Simulation summary

With hybrid DFT (HSE06), we obtain for C at an interstitial site near the interface between (11-20)-oriented 4H-SiC and its SiO2 overlayer (0.9 Å into the amorphous SiO2 from interface 1, bonded to 1 C + 1 O at charge +2, bonded to 1 O at charge -2) (remark: one site in one model; a metastable level; includes a wider rearrangement of the stack; this method missed its lab check) a trap energy E_T − E_V for the +2/+1 transition, with E_V of 4H-SiC of 0.87 eV, an E_C − E(+2/+1) for 4H-SiC of 2.26 eV, a (+2/+1) charge transition level above the VBM of amorphous SiO2 of 3.26 eV and an E_c − E(+2/+1), amorphous SiO2 of 4.21 eV.

Calculations on an atomic fluorine overlayer on the silicon-terminated (210) face of TiSi (unit cell with b < c < a) (slab area 0.97 × 10⁻¹⁴ cm² per cell) with RPBE//rev-vdW-DF2 (remark: not checked against measurements; lies above a mixture of thinner and denser layers in rev-vdW-DF2) yield an E_f per adsorbate at 6.2 nm⁻² (average, referenced to F2(g)) of -3.58 eV, an E_f per adsorbate at 8.2 nm⁻² (average, referenced to F2(g)) of -3.46 eV, an E_f per adsorbate at 10.3 nm⁻² (average, referenced to F2(g)) of -3.38 eV and an E_f per adsorbate at 12.3 nm⁻² (average, referenced to F2(g)) of -3.35 eV.

With r2SCAN+rVV10, we obtain for H2 adsorbed on chlorinated monoclinic HfO2(-111), with 2.3 terminal Cl and 6.9 bridging Cl per nm² (coverage 0.76 per nm², intact) a min. nonbonded d(H···Cl), H in adsorbate, Cl in surface of 3.20 Å and a largest change in H–H bond distance upon adsorption of 0.003 Å.

With DFT (r2SCAN), we obtain for an O atom (bonded to 4 Zn at 1.91 to 1.99 Å) in amorphous 1:3:6 indium-gallium-zinc oxide (defect-free, melt-quenched sample 1) (remark: such values missed their lab check; a learned potential made the glass) a ¹⁷O quadrupole coupling constant (C_Q) of 2.76 MHz and an electric field gradient asymmetry parameter of 0.58.